First-principles data

O8 Si3 Te1 in C2, in the TeSe3O8 lattice / DFT-PBEsol / calculated minimum direct energy gap: 3.093 eV
Br4 Cd2 I4 Pb1 Sn1 in P-1 / r2SCAN+rVV10 / calculated minimum direct energy gap: 2.727 eV
ordered LiSn0.5Ge0.5S2 in Cm, -0.5% biaxial strain parallel to (100) / SCAN+rVV10 / calculated minimum direct energy gap: 2.390 eV
Se1 Sn1 Te1 in P1, in the GeSeTe lattice / HSE06+D3(BJ) / calculated minimum direct energy gap: 1.057 eV
Cu2 S2 Se2 Sn1 Zn1 in P1 / WC (remark: doubtful: the gap is so narrow that the bands may be crossed or inverted) / calculated minimum direct energy gap: 0.107 eV
C10H6O6 in C2/c, at 1.5 GPa / HSE06+D3 / calculated minimum direct energy gap: 3.337 eV
Al2 Ru1 Ti1 in F-43m, +0.75% biaxial strain parallel to (111) / ωB97X / calculated minimum direct energy gap: 4.532 eV
chalcopyrite CuGaTe2 in I-42d, -0.5% uniaxial strain along [110] / GW (G0W0@PBE) / calculated minimum direct energy gap: 0.980 eV; vs experiment: unstrained CuGaTe2 (chalcopyrite, I-42d): band gap 1.23 eV